Calculated properties

surface-fluorinated wurtzite ZnO(101̄0), θ(F) = 11.9 nm⁻², ligand transfer F* + SiF2Cl2 → Cl* + SiF3Cl, which hands Cl to a top Zn atom (originally bonded to 4 F and 1 O), 1.34 nm² supercell by ωB97M-V//r²SCAN+rVV10 (remark: r2SCAN+rVV10 missed its lab check on barriers; the surface is metastable, as it has a lower form) → forward activation barrier starting from the adsorbed reactant 0.42 eV, apparent activation barrier relative to the separated reactants -0.05 eV, reverse barrier from the adsorbed products 1.45 eV, overall barrier height with desorption, max(E_j − E_i) for state j after state i 0.42 eV
N(CH₃)₂-covered Al/Cu-terminated η2-CuAl(001) surface (axes b < c < a), supercell area of 1.23 nm² by rev-vdW-DF2 (remark: the surface itself rearranges) → work function at a coverage of 4.9 per nm² 3.61 eV, layer-averaged Bader charge of the adsorbates at a surface density of 4.9 nm⁻² -0.77 e
HF cleavage of the Si-O bond in Si(C₆H₅)(OH)₂-OSiH₃, a cluster model of a low-k film or silane monolayer, in aqueous solution, 3 additional explicit H₂O, etchant at 1 mol L⁻¹, associative reaction path by LC-ωPBE-D3(BJ)/SMD//B3LYP-D4 (remark: this method missed its lab check; the change with temperature is unreliable) → log₁₀(k_TST/s⁻¹) per bond (80 °C, [etchant] = 1 M) 3.2
transition state in the aqueous cleavage of the Si-C bond of Si(OH)3-CH3 (a cluster model of a low-k organosilicate) by water, no further explicit waters, etchant at 1 mol/L, direct path with no adduct; at this point: Si-O forms, Si-C breaks and H transfer by B3LYP-D4/C-PCM → Si–C distance to the leaving group 2.103 Å, imag. freq. (abs. value) 1317 cm-1, Si-O distance (forming bond) 1.876 Å, angle θ between the incipient bond and the bond to the leaving group (LG) 80 degrees
freestanding (001)-oriented tetragonal HfO₂ (P42/nmc) thin film with a thickness of 6 cation layers, indexed using lattice constants 3.6 × 3.6 × 5.2 Å, O-to-N exchange, 1 × (3 O out, 2 N in) per face per lateral cell of 25 Å² by LDA on r²SCAN+rVV10 geometries (remark: not checked against measurements; the film left that phase as it relaxed, and what it became depends on the search; the bare film is only metastable) → energy to replace 3 O of the bare film with 2 N, using NH₃ and producing H₂O (negative if favored) 5.012 eV
amorphous Ga-Zn-O with Ga:Zn = 1:1, O atom (bonded to 2 Ga and 1 Zn at 1.86 to 1.93 Å), sample 7, generated by quenching, no defect introduced by HSE06 on r²SCAN geometries (remark: such values missed their lab check; a learned potential made the glass) → nuclear quadrupole coupling constant C_Q of ¹⁷O 5.07 MHz
4H-carborundum, defect pair of Ti at the Si position and O in an interstitial position, lowest formation energy configuration for each q by hybrid DFT (HSE06) (remark: not checked against measurements) → lowest eigenvalue of the elastic dipole tensor in charge state 0 (positive for lattice expansion) 12.6 eV, middle principal value of the elastic dipole tensor P_ij at q = 0 (positive = expands the crystal) 16.4 eV, largest principal value of the elastic dipole tensor in charge state 0 (positive for lattice expansion) 35.3 eV
AlN (aluminium nitride), defect pair of Li at the Al position and H in an interstitial position, charge 0, spin 1/2, about Cs symmetry, nucleus: N with 3 Al at 1.89 to 1.93 Å and 1 Li at 2.10 Å, with the most spin by PBEsol on HSE06 geometries → ¹⁴N isotropic hyperfine coupling constant 12.1 MHz, dipolar hyperfine coupling T of ¹⁴N (A∥ = A_iso + 2T) 25.0 MHz, quadrupolar coupling constant C_Q for nitrogen-14 3.83 MHz, integrated spin magnetization in the atom's Voronoi volume 0.539 electrons
2H-MoSe2 (P63/mmc) with Ge on 2.08% of the Se sites (6.7×10²⁰ cm⁻³), bulk layered crystal, periodic array of neutral dopants, at the undoped r2SCAN+rVV10 lattice, site symmetry 3m by r²SCAN+rVV10 (remark: not checked against measurements) → interatomic distance from Ge averaged over its first nearest neighbors (1NN) 2.465 Å, Ge off-center displacement 0.24 Å, mean NN distance d_NN of the replaced atom (undoped host) 2.530 Å
alpha-Al2O3 (space group R-3c), Cl on O's site next to Ge on Al's site, charge +1, spin 1/2, about C1 symmetry, nucleus: O with 3 Al at 1.86 to 1.98 Å and 1 Ge at 1.95 Å, 1.95 Å from the atom with the most spin by PBEsol on HSE06 geometries (remark: this charge is never the stable one) → ¹⁷O A_iso -101 MHz, A_dip(¹⁷O) (A∥ = A_iso + 2A_dip) -18.7 MHz, integrated spin magnetization in the atom's Voronoi volume 0.115 electrons
isolated Mg adatom on the bare TiN(100) surface by transition-state theory on rev-vdW-DF2 with r²SCAN+rVV10's prefactor (remark: the same calculation in r2SCAN+rVV10 missed its lab check on barriers; the search for paths was incomplete; the program warned about an electronic state) → hopping rate per path in the easiest direction at 25 °C 3.7e+09 s⁻¹, hopping rate per path in the easiest direction at 100 °C 1.7e+10 s⁻¹, hopping rate per path in the easiest direction at 250 °C 1e+11 s⁻¹, hopping rate per path in the easiest direction at 400 °C 2.7e+11 s⁻¹
Br adsorbed on clean W(110), coverage 10.6 nm⁻², 0.85 nm² supercell by r²SCAN+rVV10 → n_bb,broken per simulation cell 0
Cu₃Sn(100) surface (space group #59), D0a structure, axes b < c < a, 16.4 Å slab, with a stepped cut in a cell of 4.28 × 9.56 Å, for the outermost Cu atom by DFT (r2SCAN) → q_Bader -0.07 e, d_min(Cu-Cu) 2.47 Å
Ir(C₂H₄)₂(acac) adsorbate on Ir(111) in the presence of 23.0 pre-adsorbed B atoms per nm², 1.61 nm² cell, acac: acetylacetonate by rev-vdW-DF2 (remark: this method missed its lab check on clean surfaces; the layer has a lower arrangement that the search missed; the search may have missed a lower arrangement of the layer) → adsorption energy E_ads (negative = bound) -2.72 eV
non-crystalline Ta₂O₅, reaction Ta-O + HBr → Ta-Br + H-O of one molecule with one Ta-O bond, for cleavage of one 1.89 Å bond selected for a low transition-state energy, where the attacked Ta has 5 O neighbors and the departing O has 2 Ta neighbors, with an Ta–O–Ta angle of 160° by r²SCAN+rVV10 (remark: this method missed its lab check on reaction energies; a learned potential made the glass; the search is unsure in glasses with a metal; the molecule splits at another bond first; the attacked bond doesn't fully break) → reaction free energy (25 °C, 1 bar of each gas) 0.79 eV, reaction free energy (400 °C, 1 bar of each gas) 1.39 eV, reaction free energy (900 °C, 1 bar of each gas) 2.17 eV
GaN (gallium(III) nitride), defect pair of In at the Ga position and the Ga vacancy, net spin moment: 1 μB for charge -2, 0 μB for charge -3 by DFT (r2SCAN) (remark: this method missed its lab check) → ε(2-/3-) − E_v 1.78 eV, E_c − ε(2-/3-) 0.59 eV
alpha-quartz germanium oxide (space group #152), diffusion of interstitial Pd, path: the lowest for long-range travel along one line, charge +2 by hybrid DFT (HSE06) (remark: not checked against measurements) → migration barrier E_m 0.82 eV
CH₃CHC on Al-terminated Ni₂Al₃(101̄1) by r²SCAN+rVV10//rev-vdW-DF2 (remark: the same calculation in rev-vdW-DF2 missed its lab check) → formation energy with CH₄(g) and H₂(g) as reference states 2.44 eV
fivefold-coordinated site on GaF₃(011̄2), reaction Ga* + 3 F* + 3 H2(g) → Ga vacancy + GaH3(g) + 3 HF(g) at a top Ga atom (originally bonded to 5 F), 2.01 nm² supercell by ωB97M-V//r²SCAN+rVV10 (remark: r2SCAN+rVV10 missed its lab check on which materials etch) → overall reaction energy per removed atom 6.20 eV
amorphous In₂O₃ (a-In₂O₃), In atom (neighbours O at 2.12, 2.23, 2.24, 2.25, 2.45 and 2.52 Å; H at 1.91 Å; nearest metal In at 3.22 Å; 1.91 Å from the defect) at interstitial H (charge -1; as H on metal; nearest metals In at 1.9 Å, In at 2.0 Å, In at 2.8 Å, In at 3.3 Å and In at 3.6 Å) by LAK on r²SCAN geometries (remark: such values missed their lab check, which had only other elements; a learned potential made the glass; usually not the lowest form at this charge) → ¹¹⁵In nuclear quadrupole coupling constant (C_Q) 185 MHz, EFG asymmetry parameter η 0.74
Cu (space group Fm-3m), cleavage through a sheet of interstitial H in the (100) plane, 3.92 H per nm² or 1 per 4 primitive cells of the plane, neutral cell, cut between atomic planes 1.79 Å apart by DFT (r2SCAN) (remark: not checked against measurements) → change in work of separation per H solute atom vs. the undoped crystal, without surface relaxation -0.51 eV, peak tensile stress in unrelaxed cleavage 21.5 GPa, relative change in cohesive strength (peak traction) vs. the pure crystal -8.8 %
non-crystalline Al₃O₃N, reaction Al-O + HBr → Al-Br + H-O of one molecule with one Al-O bond, one representative scissile bond of 1.76 Å making angles of 93° and 137° at O, first shells: 2 O and 2 N around the attacked Al, 3 Al around the leaving O by rev-vdW-DF2 on r²SCAN+rVV10 geometries (remark: barely checked against measurements; a learned potential made the glass; other bonds change too; probably about 0.2 eV too low, to judge by coupled cluster on molecules; the search is unsure in glasses with a metal; the attacked bond doesn't fully break) → energy of the activated complex relative to the free gas and the bare glass 4.63 eV, ΔE‡ relative to the molecule's lowest minimum beside the bond 0.19 eV
a single Au adatom at a close-packed step of Al(100) by transition-state theory on RPBE with r²SCAN+rVV10's prefactor (remark: the same calculation in r2SCAN+rVV10 missed its lab check on barriers) → single-path hop rate of a step-attached adatom along the step foot at 25 °C 56000 s⁻¹, single-path hop rate of a step-attached adatom along the step foot at 100 °C 2e+06 s⁻¹, single-path hop rate of a step-attached adatom along the step foot at 250 °C 1.1e+08 s⁻¹, single-path hop rate of a step-attached adatom along the step foot at 400 °C 1.1e+09 s⁻¹
H₃O⁺-mediated Ti–O bond hydrolysis in Ti(OH)₃–OTi(OH)₃ (TiO₂ cluster model) in aqueous solution, no added explicit waters, c(etchant) = 1 mol dm⁻³, via hydrolysis by PBE0-D3(BJ)/SMD//B3LYP-D4 (remark: this method missed its lab check; includes the metal's uptake of water; the metal may hold too few waters; with so few waters the separated reactants lie too high, so the etchant seems too reactive; forms with a further bridge, which can be much lower, were left out) → complexation free energy at 25 °C (reactant complex minus separated reactants) -49.3 kJ mol⁻¹, Gibbs energy of the transition state relative to the separated reactants (Ti-O breaking and H transfer, 25 °C) 0.8 kJ mol⁻¹, Gibbs free energy of the product complex relative to the separated reactants at 25 °C -13.7 kJ mol⁻¹
decomposition of surface-bound CH₂CH(CH₂)O to surface-bound CH₂CH(CH)O and hydrogen adatom on Rh(100) by optB88-vdW//rev-vdW-DF2 (remark: the same calculation in rev-vdW-DF2 missed its lab check) → activation energy (E_a) relative to the adsorbed reactant state 0.75 eV
adsorbate-free Pt(111), reaction NMe2* → NMe* + CH3* (ligand's decomposition on a metal; following HNMe2 → NMe2* + H), 1.07 nm² supercell by r²SCAN+rVV10 (remark: its electronic state is in doubt; the initial surface has a lower form) → zero-point correction to ΔE_rxn -0.01 eV
a-In–Ga–Zn–O with cation ratio In:Ga:Zn = 1:1:2, O atom (bonded to 3 In and 1 Ga; 3.61 Å from the defect) at interstitial H (charge -1; as H on metal; nearest metals Zn at 1.6 Å, Ga at 1.8 Å, Zn at 2.9 Å, Ga at 3.0 Å and Ga at 3.3 Å) by DFT (r2SCAN) (remark: not checked against measurements; a learned potential made the glass; usually not the lowest form at this charge; includes a lasting rearrangement of the glass; without the cell's charged background, about 0.2 eV higher per unit of positive charge; with the core hole its sign may differ) → initial-state O 1s core-level shift (CLS) from the mean O binding energy in the defect-free film -0.17 eV, O 1s binding energy shift in the initial-state approximation, relative to the same atom without the defect -0.43 eV
amorphous SiO₂ with 4.1 OH/nm², band of the O-H stretch of hydrogen-bonded OH bonded to Si (the lower in wavenumber of 2 such; one mode per cell) at the reacting site after the step O-H* + O-Hf(OH)3* → (O)2Hf(OH)2* + H2O (earlier: HfCl4 binds at O-H and loses Cl as HCl, then H2O replaces the grafted group's Cl with OH, releasing HCl (three times)), 1.5 nm² surface cell by rev-vdW-DF2 (remark: such values missed their lab check in r2SCAN+rVV10; one small patch, and a learned potential made the glass; the product may have lower forms) → harmonic vibrational frequency 3136 cm-1
Si₄O₅N₂/Si(001), N dangling bond (backed by two Si) with S in place of the N (charge 0; 4.0 Å into the amorphous Si4O5N2 from the interface; nearest its centre are S at 0.0 Å, Si at 2.1 Å and Si at 2.1 Å) in a stack by PBEsol on HSE06 geometries (remark: atoms' shifts narrowly missed their lab check; one small model of the interface) → initial-state contribution to the defect-induced N 1s binding-energy shift of an atom 3.2 Å from the defect's center 0.10 eV, initial-state contribution to the defect-induced N 1s binding-energy shift of an atom 3.3 Å from the defect's center 0.18 eV, initial-state contribution to the defect-induced O 1s binding-energy shift of an atom 3.3 Å from the defect's center 0.01 eV, initial-state contribution to the defect-induced O 1s binding-energy shift of an atom 3.6 Å from the defect's center 0.08 eV, initial-state contribution to the defect-induced Si 2p binding-energy shift of an atom 3.6 Å from the defect's center 0.08 eV, defect-induced Si 2p BE shift without final-state effects (one atom 3.8 Å from the defect center, lower signed value of the 2 site types there) -0.10 eV
zinc-blende aluminium phosphide, Ru at the Al position, q = +1, defect density 1×10²⁰ cm⁻³, without phonon-carrier scattering by PBEsol (partly with r²SCAN force constants) + T-matrix and Boltzmann transport (remark: the same calculation in r2SCAN missed its lab check on dopants that give free carriers; the defect's scattering is probably a little low) → κ_lat at 300 K with the defect modeled as a pure force-constant perturbation 69.6 W/(m·K)
second transition state in the aqueous cleavage of the Ge-Ge bond of GeH(GeH3)2-GeH3 (a cluster model of germanium) by water (helped by H3PO4), 3 further explicit waters, etchant at 1 mol/L, direct path with no adduct; at this point: H transfer by B3LYP-D4/C-PCM → d(Ge–Ge) for the bond to the leaving group 4.233 Å, imag. freq. (abs. value) 804 cm-1
clean (0001) surface of hexagonal La₂O₃, N atom (bonded to 2 H and C, and to La of the surface; donating 2 H bonds to O) of intact adsorbed aniline, adsorbate coverage of 0.83 per nm² by HSE06 ΔSCF on r²SCAN+rVV10 geometries (remark: its lab check passed, but had no case like this; a little less sure, as it converged slowly) → N 1s core-level binding energy (CLBE, from the surface's pre-adsorption vacuum level, aligned to one measured peak) 404.13 eV